First-principles data

GGA-PBE predicts that GeSi2O6 in #5 (-1.6% [001] uniaxial strain) (remark: doubtful) has a smallest first-neighbour distance of germanium of 1.751 Å and a longest Ge–neighbour distance in the first coordination sphere of 1.753 Å.